Crystal, Case, Functional, Remark, Energy of the transition state relative to the neutral passivated site alone and an electron at the conduction edge of Si0.75Ge0.25 [eV]
Ge2O≡Si• center near the interface of HfO2/SiO2 with Si0.75Ge0.25(001) coherently strained to Si, "0.4 Å into the Si0.75Ge0.25 from interface 4, the lower (001) face of Si0.75Ge0.25 against SiO2, total charge -1, reaction: Si-H → H in one of that atom's back bonds", HSE06, one path at one site in one model; this method missed its lab check, 2.30